Formula; Space group; System; Method; Computed Eg [eV]
Na7Sr8Mn8FeH48; P1; -; DFT-HSE06; 1.70
Ca2Ge3O8; C2/m; start: r²SCAN; GW (G0W0@r2SCAN); 5.97
C15 YFe2; Fd-3m; -; BEEF-vdW; 0.00
Cs2TeSe4; C2/m; -; HSE06 with spin-orbit coupling; 1.63